{"compound": "Si vacancy with 2 N in place of 2 C beside it near the interface of nitrided SiO2 on the polar faces of 4H-SiC", "system": "3.2 Å into the 4H-SiC from interface 1, the Si face, (0001), of 4H-SiC against nitrided SiO2", "method": "HSE06", "remark": "one site in one model; the defect moves or rebonds away from this site; its rebonding leaves an atom further out short of a bond; not checked against measurements", "passivation reaction energy (negative if exothermic) exchanging atoms with N2 molecules and graphite (Fermi level at mid-gap of 4H-SiC) [eV]": -5.23}